| crystal | space group | system | method | remark | A_iso(⁵⁷Fe) [MHz] | axial component T of the ⁵⁷Fe hyperfine tensor (A∥ = a_iso + 2T) [MHz] |
|---|---|---|---|---|---|---|
| wurtzite GaN | P63mc | Fe on Ga's site, charge 0, spin 5/2, about C3v symmetry, nucleus: Fe with 4 N at 1.96 to 1.97 Å, part of the defect and with the most spin | DD-PBE0 on HSE06 geometries | transition-metal guests' couplings missed their lab check; the orbital term is left out, and may be large | -14.6 | 0.04 |
| diamond cubic Si | - | hydrogen interstitial paired with the iron interstitial, charge +1, spin 1, about Cs symmetry, nucleus: Fe with 9 Si at 2.30 to 2.83 Å, part of the defect and with the most spin | DD-PBE0 on HSE06 geometries | transition-metal guests' couplings missed their lab check; the orbital term is left out, and may be large | -14.8 | -3.45 |
| 4H-SiC | - | iron interstitial, 4H polytype, charge -1, spin 1/2, about C1 symmetry, nucleus: Fe with 4 C at 1.98 to 2.02 Å and 6 Si at 2.19 to 2.27 Å, part of the defect and with the most spin | PBEsol on HSE06 geometries | transition-metal guests' couplings missed their lab check; the orbital term is left out, and may be large | -10.4 | 11.9 |
| β-Ga2O3 | - | hydrogen interstitial paired with substitutional iron on the gallium site, charge +1, spin 5/2, on the Ga site with 6 O at a mean 2.00 Å, about Cs symmetry, nucleus: Fe with 6 O at 1.92 to 2.16 Å, part of the defect and with the most spin | r2SCAN on HSE06 geometries | transition-metal guests' couplings missed their lab check; the orbital term is left out, and may be large | -15.8 | -0.17 |